compound; space group; system; functional; remark; result
rhombohedral Cs4Au7Sn2; R-3m, rhombohedral; point defect Ag_Au (6-fold site), on 1 of 14 sublattice sites; PET-OMat-S (machine-learned potential); -; substitution energy E_sub 0.43 eV
tetragonal Lu2Pd2Pb (100) surface; P4/mbm, tetragonal; 7.7 Å thick film; DFT-PBEsol; -; calculated bandgap 0.00 eV
cubic Nb6AlIn; Pm-3, cubic; -; DFT-r2SCAN; -; "ρ 8.058 g/cc; mean distance to the closest neighbouring atom 2.625 Å; cell length a 5.243 Å; mean Al–neighbor distance (12 nearest neighbors) 2.909 Å; mean In–neighbor distance (12 nearest neighbors) 2.953 Å"
quartz-type BeF2; P3_121, trigonal; point defect Ga_Be, on 1 of 9 sublattice sites; DFT-PBE; -; "calculated largest spacing between adjacent energy levels near the Fermi level 3.693 eV; calculated occupied-unoccupied gap 0.912 eV"
monoclinic HfSnO4 (100) surface; P2_1/m, monoclinic; 11.3 Å thick film; TPSS; doubtful: it includes the strain energy of another functional's geometry; surface energy per unit area 1.34 J/m²
Hg6Se5Te; P3m1; neutral Hg vacancy (site 5 of 6), 36-atom cell; DFT (LDA); doubtful; "total spin magnetic moment of the cell 0.429 μB; maximum site-projected spin moment 0.032 μB"
BiSb5Se2Te7; Cm; sheet, 1 layer; r2SCAN+D3(BJ); -; energy of cleavage 0.30 J/m²
trigonal BaAg2S2 (11-20) surface; P-3m1, trigonal; 6.5 Å thick film; DFT-PBE; -; valence band maximum below the vacuum level 3.95 eV
monoclinic SnSi2O6; C2, monoclinic; point defect Vac_Sn⁰, periodic cell with 36 atoms; DFT-PBEsol; -; "total spin magnetic moment of the cell 4 μB; maximum site-projected spin moment 0.668 μB"
monoclinic Si4GeCSn2; Cm, monoclinic; -; DFT-PBE; doubtful: it includes the strain energy of another functional's geometry; alloy formation enthalpy from the Cm parent compounds Si2GeSn and Si2CSn 6.562 meV/atom
InAlN2; P3m1; -; DFT-PBEsol; -; "cell length a 3.302 Å; lattice constant c 16.41 Å"
monoclinic In4TeSeS2; Pm, monoclinic; sheet, layer count 1; r2SCAN+D4; -; calculated lowest direct bandgap 1.623 eV
trigonal SnGe2S3 (11-20) surface; P3m1, trigonal; 3.8 Å thick film; DFT-PBEsol; -; conduction band minimum below the vacuum level 3.81 eV
In2AsSb; P3m1; neutral Sb interstitial, 36-atom cell; DFT-PBEsol; -; calculated occupied-unoccupied gap 0.000 eV
VFeSb; F-43m; (110) surface, 10.2 Å film; DFT-PBE; doubtful; WF 4.24 eV
hexagonal WMoTe4; P-6m2, hexagonal; point defect Te_i⁰, 24-atom supercell at -1.5% (0001) epitaxial strain; DFT-r2SCAN; -; calculated occupied-unoccupied gap 0.000 eV
monoclinic FePTe3; C2/m, monoclinic; -; rev-vdW-DF2; -; average layer-to-layer distance 6.177 Å
Pr2O3; P-3m1; (0001) surface, 5.9 Å film; DFT-PBEsol; -; net magnetic moment μ 0.80 Bohr magnetons per atom
CuO; -; Bi substituting for Cu in a sheet, 5.56% Bi; DFT-PBEsol; -; "out-of-plane distance between the outermost atoms 1.746 Å; mean distance between the dopant and its 4 nearest neighbours 2.209 Å; areal strain based on area per atom 0.610 %"
monoclinic CdZn6O7; C2/m, monoclinic; point defect Vac_O⁰ (site 2 of 4), vs. pure elements, 42 atoms/cell; vdW-DF-cx; doubtful: it includes the strain energy of another functional's geometry; energy of formation 4.12 eV
monoclinic Re2SiGe; P2_1, monoclinic; -; PET-OMAD-S (machine-learned potential); -; lowest zone-center optical phonon frequency (negative if imaginary) 90.97 cm-1
rhombohedral NbSiC2 (11-20) surface; R3m, rhombohedral; 4.8 Å thick film; DFT-PBE; -; calculated bandgap 0.00 eV
SnSSe; -; sheet; DFT-PBE; doubtful; valence band maximum below the vacuum level 6.07 eV
CsCNS; Pnma; (100) surface, 4.0 Å film; DFT-r2SCAN; -; conduction band minimum below the vacuum level 1.12 eV